Calculated properties

- hydroxylated monoclinic HfO2(001), with 7.6 bridging OH per nm², Sn atom (in C8H25N4Sn; bonded to 4 N, and to 2 O of the surface) of reacted Sn(NMe2)4 (turned into C8H25N4Sn (with H from the slab, on Hf and O)), coverage 0.95 per nm²: r²SCAN+rVV10 (remark: other products may be lower) minimum bond distance r$_{min}$(Sn–N) 2.08 Å, longest Sn–N bond length 2.26 Å, shortest Sn–O bond length to the surface 2.13 Å, longest adsorbate–surface Sn–O bond 2.43 Å, vertical position with respect to the top non-H surface atom prior to adsorption 1.9 Å